With GGA-PBEsol, we obtain for InAgO (C2/c) a mean bond length between the Ag site and its 2 nearest neighbours of 2.122 Å.
Calculations on Ag2InGaO4 (C2/m) with r²SCAN yield a mean bond length between the Ag site and its 2 nearest neighbours of 2.092 Å.